initially bare amorphous InGaZnO4 slab with 1.7 O/nm² removed and 2 Br added in place of each, A = 1.16 nm² per surface cell by r2SCAN+rVV10 (remark: one patch of a glass that a learned potential made) -> number of broken back bonds in the cell 0.0
a-SiO2 slab with 4.1 surface OH per nm², RuO4 adsorbed on a full inhibitor layer of HCOOH (bound by HCOOH + OH* → CHO2* + H2O; 4.1 per nm²), less one molecule per cell,, slab cell with a surface area of 1.45 nm² by r2SCAN+rVV10 (remark: one patch of a glass that a learned potential made; the slab has a lower form) -> shortest distance from the molecule's Ru to an inhibitor's O 2.98 Å, height of the precursor's Ru above the undisturbed layer's top heavy atom -3.1 Å, net Bader charge of the adsorbed molecule -0.04 e